First-principles data

With r2SCAN, we obtain for BiO(PO4) [#15] a formation energy of -1.57 eV per atom. Calculations on W4MoGaB2 [I4/mcm] with r2SCAN yield a formation energy of -0.19 eV per atom.